Computed values

| Crystal | Space group | System | Functional | Remark | Result |
|---|---|---|---|---|---|
| MoNb2O9Sr3 | P-3m1, No. 164 | - | r2SCAN+U | has imaginary modes; may be too low, without LO-TO splitting | highest lattice vibrational frequency 810 cm⁻¹ |
| (NH4)2NaGaF6 | Fm-3m | holes | r2SCAN + spin-orbit coupling | The holes are so heavy that they may hop rather than move in bands, which the calculation assumes | peak τ-scaled power factor σS²/τ at 300 K 20 ×10¹⁰ W/(m K² s); peak τ-scaled power factor σS²/τ at 600 K 20 ×10¹⁰ W/(m K² s); peak τ-scaled power factor σS²/τ at 900 K 18 ×10¹⁰ W/(m K² s) |
| LuAgSn | P-62m | - | PBEsol + spin-orbit coupling | - | superconducting Tc for a Coulomb pseudopotential of 0.10 0.00 K; superconducting Tc for a Coulomb pseudopotential of 0.16 0.00 K |
| B3CsO9Zn4 | P2/c, No. 13 | - | r2SCAN | - | average frequency weighted by the Cs partial VDOS 65 cm⁻¹; average frequency weighted by the Zn partial VDOS 189 cm⁻¹; average frequency weighted by the B partial VDOS 893 cm⁻¹; average frequency weighted by the O partial VDOS 497 cm⁻¹ |